Computed values

Q: What does GGA-PBEsol give for MgHg2ZnS4 (R3m)?
A: The stiffness matrix element C13 is 44.91 GPa, the stiffness matrix element C33 is 103.8 GPa, the stiffness matrix element C44 is 15.94 GPa, the Hill-averaged Poisson ratio is 0.365, the polycrystalline P-wave velocity is 3.949 km/s and the isotropic aggregate V$_{S}$ is 1.819 km/s.

Q: What does r²SCAN give for RuTi$_{2}$ (I4/mmm)?
A: The stiffness matrix element C13 is 105.5 GPa, the stiffness matrix element C33 is 281.9 GPa, the stiffness matrix element C44 is 81.34 GPa, the Hill-averaged Poisson ratio is 0.285, the polycrystalline P-wave velocity is 6.387 km/s and the isotropic aggregate V$_{S}$ is 3.504 km/s.

Q: What does GGA-PBEsol give for Ga$_{2}$ZnZr (P4/mmm)?
A: The stiffness matrix element C13 is 66.95 GPa, the stiffness matrix element C33 is 219.2 GPa, the stiffness matrix element C44 is 70.38 GPa, the Hill-averaged Poisson ratio is 0.238, the polycrystalline P-wave velocity is 5.258 km/s and the isotropic aggregate V$_{S}$ is 3.082 km/s.

Q: What does HSE give for Ga$_{2}$GdIr$_{2}$ (I4/mmm)?
A: The stiffness matrix element C13 is 100.4 GPa, the stiffness matrix element C33 is 221.5 GPa, the stiffness matrix element C44 is 54.80 GPa, the largest atomic spin magnetic moment is 7.147 Bohr magnetons, the Hill-averaged Poisson ratio is 0.303 and the polycrystalline P-wave velocity is 4.268 km/s.

Q: What does HSE give for AlRhF6 (R-3)?
A: The stiffness matrix element C13 is 39.19 GPa, the stiffness matrix element C33 is 132.8 GPa, the stiffness matrix element C44 is 76.96 GPa, the Hill-averaged Poisson ratio is 0.100, the polycrystalline P-wave velocity is 5.054 km/s and the isotropic aggregate V$_{S}$ is 3.370 km/s.

Q: What does GGA-PBEsol give for Al$_{3}$AsPSb (P3m1)?
A: The stiffness matrix element C13 is 36.49 GPa, the stiffness matrix element C33 is 134.9 GPa, the stiffness matrix element C44 is 31.41 GPa, the Hill-averaged Poisson ratio is 0.272, the Vickers hardness predicted by an empirical model is 5.496 GPa and the polycrystalline P-wave velocity is 5.724 km/s.

Task: estimate the GGA-PBEsol result for HfPt$_{2}$ (I4/mmm).
Answer: stiffness matrix element C13 166.3 GPa, stiffness matrix element C33 331.2 GPa, stiffness matrix element C44 76.70 GPa, isotropically averaged Drude plasma energy 4.842 eV, unscreened plasma energy in the basal plane 5.125 eV and c-axis Drude plasma frequency 4.217 eV

Q: What does GGA-PBEsol give for AlCu$_{2}$W (P4/mmm)?
A: The stiffness matrix element C13 is 162.4 GPa, the stiffness matrix element C33 is 200.6 GPa, the stiffness matrix element C44 is 152.9 GPa, the Hill-averaged Poisson ratio is 0.301, the polycrystalline P-wave velocity is 5.317 km/s and the isotropic aggregate V$_{S}$ is 2.837 km/s.

Task: estimate the GGA-PBEsol result for AuGaSe$_{4}$Si (I-4).
Answer: stiffness matrix element C13 35.10 GPa, stiffness matrix element C33 59.61 GPa, stiffness matrix element C44 26.71 GPa, Hill-averaged Poisson ratio 0.290, polycrystalline P-wave velocity 3.309 km/s and isotropic aggregate V$_{S}$ 1.799 km/s

Q: What does GGA-PBEsol give for Cr7Ir (I4/mmm) (remark: doubtful)?
A: The stiffness matrix element C13 is 165.2 GPa, the stiffness matrix element C33 is 383.7 GPa, the stiffness matrix element C44 is 119.9 GPa, the largest atomic spin magnetic moment is 0.596 Bohr magnetons, the Hill-averaged Poisson ratio is 0.287 and the polycrystalline P-wave velocity is 6.476 km/s.

Task: estimate the HISS+SOC result for HgInAlTe4 (I-4).
Answer: stiffness matrix element C13 24.45 GPa, stiffness matrix element C33 44.54 GPa, stiffness matrix element C44 24.87 GPa, Hill-averaged Poisson ratio 0.259, polycrystalline P-wave velocity 2.967 km/s and isotropic aggregate V$_{S}$ 1.693 km/s

Task: estimate the GGA-PBEsol result for Al$_{3}$As$_{2}$CuSe$_{2}$ (P-4m2).
Answer: stiffness matrix element C13 57.34 GPa, stiffness matrix element C33 100.4 GPa, stiffness matrix element C44 42.98 GPa, Hill-averaged Poisson ratio 0.300, polycrystalline P-wave velocity 5.251 km/s and isotropic aggregate V$_{S}$ 2.804 km/s

Q: What does GGA-PBEsol give for HgBe2SSe2 (P3m1)?
A: The stiffness matrix element C13 is 44.04 GPa, the stiffness matrix element C33 is 168.1 GPa, the stiffness matrix element C44 is 29.62 GPa, the Hill-averaged Poisson ratio is 0.295, the polycrystalline P-wave velocity is 4.361 km/s and the isotropic aggregate V$_{S}$ is 2.353 km/s.

Task: estimate the PBEsol+U+D3(BJ)-ATM result for Cu$_{2}$LuO$_{2}$ScTe$_{2}$ (P4mm).
Answer: stiffness matrix element C13 60.31 GPa, stiffness matrix element C33 139.9 GPa, stiffness matrix element C44 32.01 GPa, Hill-averaged Poisson ratio 0.304, polycrystalline P-wave velocity 4.392 km/s and isotropic aggregate V$_{S}$ 2.332 km/s

Task: estimate the GGA-PBEsol result for In2Ga2Al3N7 (R3m).
Answer: stiffness matrix element C13 89.20 GPa, stiffness matrix element C33 374.9 GPa, stiffness matrix element C44 70.02 GPa, Hill-averaged Poisson ratio 0.288, Vickers hardness predicted by an empirical model 12.89 GPa and polycrystalline P-wave velocity 7.304 km/s

Task: estimate the BEEF-vdW result for CdF$_{2}$I$_{2}$Rb$_{2}$ (I4/mmm).
Answer: stiffness matrix element C13 4.93 GPa, stiffness matrix element C33 19.00 GPa, stiffness matrix element C44 4.60 GPa, Hill-averaged Poisson ratio 0.268, polycrystalline P-wave velocity 2.424 km/s and isotropic aggregate V$_{S}$ 1.364 km/s

Q: What does GGA-PBEsol give for AlAs$_{2}$Ga$_{6}$P$_{5}$ (R3m)?
A: The stiffness matrix element C13 is 38.57 GPa, the stiffness matrix element C33 is 164.7 GPa, the stiffness matrix element C44 is 43.24 GPa, the Hill-averaged Poisson ratio is 0.246, the Vickers hardness predicted by an empirical model is 7.402 GPa and the polycrystalline P-wave velocity is 5.841 km/s.

Task: estimate the rev-vdW-DF2 result for AsClSe (P6$_{3}$mc).
Answer: stiffness matrix element C13 12.40 GPa, stiffness matrix element C33 32.71 GPa, stiffness matrix element C44 10.30 GPa and Hill-averaged Poisson ratio 0.255

Q: What does GGA-PBEsol give for NaRhSSe (R3m)?
A: The stiffness matrix element C13 is 40.17 GPa, the stiffness matrix element C33 is 78.92 GPa, the stiffness matrix element C44 is 14.79 GPa, the Hill-averaged Poisson ratio is 0.326, the polycrystalline P-wave velocity is 4.355 km/s and the isotropic aggregate V$_{S}$ is 2.212 km/s.

Task: estimate the GGA-PBEsol result for AuNiPt$_{4}$ (P4/mmm).
Answer: stiffness matrix element C13 216.8 GPa, stiffness matrix element C33 288.8 GPa, stiffness matrix element C44 80.50 GPa, largest atomic spin magnetic moment 0.686 Bohr magnetons, Hill-averaged Poisson ratio 0.376 and polycrystalline P-wave velocity 4.172 km/s

Q: What does GGA-PBEsol give for AgPSr (P-6m2)?
A: The stiffness matrix element C13 is 25.82 GPa, the stiffness matrix element C33 is 94.02 GPa, the stiffness matrix element C44 is 27.57 GPa, the isotropically averaged Drude plasma energy is 1.866 eV, the unscreened plasma energy in the basal plane is 2.031 eV and the c-axis Drude plasma frequency is 1.482 eV.

Task: estimate the rev-vdW-DF2 result for CaHPZn (R-3m).
Answer: stiffness matrix element C13 27.42 GPa, stiffness matrix element C33 108.5 GPa, stiffness matrix element C44 45.26 GPa, Hill-averaged Poisson ratio 0.198, polycrystalline P-wave velocity 6.022 km/s and isotropic aggregate V$_{S}$ 3.696 km/s

Q: What does r²SCAN+D3(BJ) give for Cl$_{2}$HY (P6$_{3}$/mmc)?
A: The stiffness matrix element C13 is 6.91 GPa, the stiffness matrix element C33 is 27.78 GPa, the stiffness matrix element C44 is 6.88 GPa and the Hill-averaged Poisson ratio is 0.237.

Q: What does GGA-PBEsol give for Be$_{3}$HgS$_{3}$Se (P3m1)?
A: The stiffness matrix element C13 is 43.94 GPa, the stiffness matrix element C33 is 194.4 GPa, the stiffness matrix element C44 is 35.17 GPa, the Hill-averaged Poisson ratio is 0.276, the polycrystalline P-wave velocity is 5.257 km/s and the isotropic aggregate V$_{S}$ is 2.924 km/s.